DFT results

Q: What does r2SCAN give for the (0001) surface of TaNiP8 [P-31c, no. 163] (outermost layer a half-occupied layer of Ni, subsurface P)?
A: The workfunction is 4.70 eV.

Task: estimate the r2SCAN result for the (10-10) surface of YbAuIn [P-62m] (ending in In over Au).
Answer: workfunction 4.11 eV

Task: estimate the r2SCAN result for the (100) surface of NiSbF [Pmmn, no. 59] (outermost layer a half-occupied layer of NiSbF, subsurface NiSbF).
Answer: workfunction 4.97 eV

Q: What does r2SCAN+rVV10 give for the (111) surface of BaSr2O [Fd-3m, no. 227] (outermost layer Ba, subsurface Sr)?
A: The workfunction is 2.42 eV.